DFT results

ZnSc2Y (P4/mmm, No. 123), neutral Zn monovacancy (VZn), 32-atom cell, chemical potentials of the pure elements by HSE06 (remark: doubtful: it includes the strain energy of another functional's geometry) → ΔE_f 1.8 eV
Al5GaAs5Sb (Pm, No. 6), neutral As monovacancy (VAs) (site 4 of 5), 48-atom cell, chemical potentials of the pure elements by PBEsol → ΔE_f 3.9 eV